DFT results

BEEF-vdW predicts that Pd5Zn3 in #65 has a DOS within ~0.4 eV of E_F of 0.371 states/eV per atom.

r2SCAN meta-GGA predicts that Ti substituting for V (next to 1 Al, 7 Cr and 6 V) in V6Cr5Al in C2/m (1 in 12) has a DOS within ~0.4 eV of E_F of 0.942 states/eV per atom.

r2SCAN meta-GGA gives a neutral As interstitial in CoPd5As in P4/mmm (28-atom cell) a DOS within ~0.4 eV of E_F of 0.449 states/eV per atom, a spin polarisation in the vicinity of the Fermi level of 5.88 %, a net spin magnetization integrated over the cell of 1 Bohr magnetons and a highest spin magnetic moment among all atomic sites of 2.432 Bohr magnetons.

DFT (PBEsol) gives Cu12AlLi3 in #229 a DOS within ~0.4 eV of E_F of 0.314 states/eV per atom and a formation energy referenced to the Pm-3m phases of LiCu3 and AlCu3 of -8.679 meV per atom.